DFT results

Task: estimate the PET-MAD-S 1.6+D3(BJ) (machine-learned potential) result for a 2D form of Hf3Ti2S10 [C2/m] (1 layer).
Answer: cleavage energy E_cl 0.39 J/m²